We ran rev-vdW-DF2 on the elementary step Al(CH3)2* + RuF5* → Al(CH3)2F* + RuF4* on Al/Ru-terminated RuAl(110) (remark: this method puts whole depositions too far uphill) and found that its ΔE of reaction with adsorbates at infinite separation is -1.58 eV.
When the elementary reaction cyclo[CH2CH2CH2CHCH]_ads → cyclo[CH2CH2CHCHCH]_ads + H_ads over Si/Ti-terminated C54-type TiSi2(131) (axis setting a < b < c) is calculated with r²SCAN+rVV10//rev-vdW-DF2 (remark: not checked against measurements), the ΔE of reaction with adsorbates at infinite separation is 0.35 eV.
When CH3CH2I* dissociation to CH3CHI* + H* on PF3/Ru(0001) with 2.9 PF3 species/nm² (1.02 nm² surface supercell) is calculated with optB88-vdW//rev-vdW-DF2 (remark: not checked against measurements; an adsorbed state may be short-lived), the ΔE of reaction with adsorbates at infinite separation is 1.62 eV.
We ran optB88-vdW//rev-vdW-DF2 on CH3N(CH3)CH2CHNCH(ads) → N(CH3)2(ads) + CH2CHNCH(ads) on NiAl(100) with Al termination (remark: not checked against measurements) and found that its ΔE of reaction with adsorbates at infinite separation is -0.65 eV.
We ran r²SCAN+rVV10//rev-vdW-DF2 on HCHO* dissociation to HCO* + H* on CO/Rh(111) with 9.9 CO species/nm² (1.01 nm² surface supercell) (remark: not checked against measurements; the slab's lower magnetic state isn't used) and found that its ΔE of reaction with adsorbates at infinite separation is -0.37 eV.
When the reaction SiCl4 → SiCl3* + Cl* (dissociative adsorption) on Co(0001) clean surface (surface cell area 0.84 nm²) is calculated with RPBE//r²SCAN+rVV10 (remark: not checked against measurements; other bonds change too), the ΔE_rxn from the separated reactants to the product is -0.32 eV.
When the reaction Al(CH3CH(CH2)CH3)(hfac)* → Al(CH3CH(CH2)CH3)* + hfac* on Al/Cu-terminated η2-CuAl(001) (axes b < c < a) (hfac: hexafluoroacetylacetonate) is calculated with RPBE//rev-vdW-DF2 (remark: this method puts whole depositions too far uphill), the ΔE of reaction with adsorbates at infinite separation is 0.83 eV.
When the dissociation of adsorbed AlH(CH3)2 into adsorbed AlH(CH3) and CH3 on the Al/Rh-terminated RhAl(110) surface already bearing 7.9 CH3 per nm² (1.01 nm² surface supercell) is calculated with optB88-vdW//rev-vdW-DF2 (remark: this method puts whole depositions too far uphill; the surface itself rearranges; the layer rearranges into a higher form than its reference, and a lower one may exist), the ΔE of reaction with adsorbates at infinite separation is 0.53 eV.